First-principles data

* free-standing wurtzite (P6_3mc) GaN(11-20) slab with 3 cation layers, no adsorbates: r2SCAN+rVV10 (remark: not checked against measurements) separation of cation layers 1 and 2 (layer 1 outermost, mean of the two faces) 1.432 angstrom
* Cl-terminated (-111) surface of monoclinic HfO2 with 9.2 Cl atoms per nm², reaction Hf* + Cl* + H2(g) → HfH* + HCl(g) at a top Hf atom (originally bonded to 4 O and 3 Cl), surface unit cell of 1.31 nm²: r2SCAN+rVV10 (remark: not checked against measurements; includes the strain of a crowded layer; may include a rearrangement of the surface) reaction energy for uptake of the ligand 0.78 eV
* IGZO (InGaZnO4) [P2/m], O-H pair (O_{i}–H_{i}), cation-ordered cell, M = 1 μB at charge 0, M = 0 μB at charge -1: DD-r2SCAN (remark: one charge is never the lowest (negative U); the carrier changes its orbital on the way; from an extrapolated curve; such barriers missed their lab check, and real ones can be far lower) ΔEb for hole capture, q = -1 (classical, from potential energy curves along the configuration coordinate) 0.19 eV
* gas-phase dissociative electron attachment e⁻ + Cu(acac)(PF3) → Cu(acac)⁻ + PF3, acac: acetylacetonato: B2GP-PLYP-D3(BJ)//ωB97X-D3(BJ) (remark: not checked against measurements) thermochemical threshold Eth(0 K) 1.32 eV
* gas-phase ligand exchange between SiH2Cl2 and BH3 to form SiH3Cl and BH2Cl: transition-state theory with Eckart tunneling on ωB97M-V//ωB97X-D3(BJ) (remark: not checked against measurements) log₁₀ reaction probability per collision (100 °C, high-pressure limit) -10.8, log₁₀ reaction probability per collision (200 °C, high-pressure limit) -9.5, log₁₀ reaction probability per collision (300 °C, high-pressure limit) -8.6, log₁₀ reaction probability per collision (400 °C, high-pressure limit) -7.9
* La_Hf substitutional defect in an Pt(111)/amorphous HfO2/Pt(111) metal-insulator-metal stack, z = 2.6 Å from the electrode's outer plane, interface 1, 6 O coordination, 9.9×10¹³ cm⁻²: DFT (PBEsol) (remark: one site in one model; includes another atom's leaving its site; includes a wider rearrangement of the stack; another form of the defect shifts it differently; only its sign was checked against measurements) electron barrier shift (positive for an increase in effective work function) -0.02 eV
* the reaction Al(CH3)3* → Al(CH3)2* + CH3* on Al-terminated θ-CuAl2(001) precovered with 1.6 acac per nm², 1.83 nm² cell, acac: acetylacetonate: harmonic transition-state theory on optB88-vdW//rev-vdW-DF2 (remark: the same calculation in rev-vdW-DF2 missed its lab check on clean surfaces' barriers; the surface itself rearranges; may be too fast, as any rise to the separated fragments isn't counted) log₁₀ of the forward rate constant kf (s⁻¹) at 200 °C 6.3, log₁₀ of the forward rate constant kf (s⁻¹) at 300 °C 7.3, log₁₀ of the forward rate constant kf (s⁻¹) at 400 °C 8.0
* two-atom system of uncharged Be and S in free space, lowest electronic state found, relative to the separated-atom limit: scalar-relativistic LDA (remark: not checked against measurements) pair potential V(r) at r = 0.7 Å 71.92 eV, pair potential V(r) at r = 0.8 Å 47.51 eV, pair potential V(r) at r = 0.9 Å 31.60 eV, pair potential V(r) at r = 1 Å 19.82 eV, pair potential V(r) at r = 1.1 Å 11.00 eV, pair potential V(r) at r = 1.2 Å 4.789 eV
* Lu3Ru [Pnma], r2SCAN-optimized geometry with lattice parameters c < a < b: r2SCAN + Boltzmann transport with a constant mean free path (remark: this method missed its lab check; the bands' parts of the mean Hall coefficient nearly cancel, so unequal scattering could change even its sign) Hall carrier density at 295 K from the absolute value of the average Hall coefficient 0.841 ×10²² cm⁻³, μH(295 K) per nm of mean free path 1.97 cm2/V·s
* gas-phase dissociation SnCl(NMe2)⁺ → Sn(NMe2)⁺ + Cl: ωB97M-V//ωB97X-D3(BJ) (remark: not checked against measurements; a structure keeps a stray imaginary mode) reaction energy for dissociation at 0 K 2.61 eV
* adatom of Cl on free-standing puckered monolayer SnSe: rev-vdW-DF2 (remark: a carrier spreads over the cell; its spin or shape changed in this method; not checked against measurements) binding energy of the free neutral atom to the sheet (positive if bound) 2.53 eV
* gaseous VOF2, name: difluorooxovanadium: ωB97M-V//ωB97X-D3(BJ) (remark: not checked against measurements; unsure, as CCSD(T) disagrees) vertical ionisation energy (VIE) 10.92 eV
* α-cristobalite SiO2(101) with 4.9 single silanols per nm², C atom (in C9H24N3Zr; bonded to 3 H and C; one of 3 alike) of the adsorbed product of the step O-H* + Zr(NEtMe)4 → O-Zr(NEtMe)3* + HNEtMe, coverage 0.61 per nm²: HSE06 ΔSCF on r2SCAN+rVV10 geometries (remark: not checked against measurements; the product may have lower forms) core-level C 1s binding-energy shift (relative to C bonded to 3 H and C in gaseous Zr(NEtMe)4) -0.03 eV
* Ta(CH3O)* + H* → Ta* + CH3OH* on an Si-terminated TaSi2(10-12) slab: harmonic transition-state theory on RPBE//rev-vdW-DF2 (remark: the saddle is only one stage's, and another may be higher; DFT didn't follow the whole path) lg(kf/s⁻¹) at 200 °C, site-normalised, unit coverages -13.5, lg(kf/s⁻¹) at 300 °C, site-normalised, unit coverages -8.9, lg(kf/s⁻¹) at 400 °C, site-normalised, unit coverages -5.6, log10 of the reverse rate constant in s⁻¹ at 300 °C, per site at unit coverages 13.1
* surface reaction SiBr2I(a) → SiBrI(a) + Br(a) on the Si termination of hexagonal MoSi2(10-11): rev-vdW-DF2 (remark: this method missed its lab check; the surface itself rearranges) activation energy (Ea) relative to the adsorbed reactant state 0.32 eV
* bare TiN(100) surface, C atom (bonded to 3 H and Si; one of 2 alike) of intact adsorbed SiMe2(NMe2)2, adsorption density 0.86 nm⁻²: r2SCAN ΔSCF on r2SCAN+rVV10 geometries (remark: not checked against measurements) initial-state part of the C 1s shift (relative to C bonded to 3 H and Si in gaseous SiMe2(NMe2)2, after adding the adsorbate-free surface's work function) 1.11 eV